First-principles data

crystal & symmetry & theory & result \\
\hline
monoclinic CsYP2Se5S2 & C2 & r²SCAN+rVV10 & electron mass in a direction 15° away from the perpendicular to the b–c plane 0.27 m₀; electron effective mass along b 0.46 m₀; electron effective mass m$_e$* at 15° from c 2.1 m₀ \\
CaAgAs & P63mc & r2SCAN meta-GGA & electric field gradient V$_{zz}$ at As -5.64 ×10²¹ V/m²; (V$_{xx}$ − V$_{yy}$)/V$_{zz}$ at the As site 0.00; magnitude of the As quadrupole coupling constant 42.4 MHz; highest-frequency As NQR line 21.2 MHz \\